- CoMnO3 (space group #148), gap: own, wavelength: 589, thickness: 500: r2SCAN+U refractive-index anisotropy at 589 nm 0.094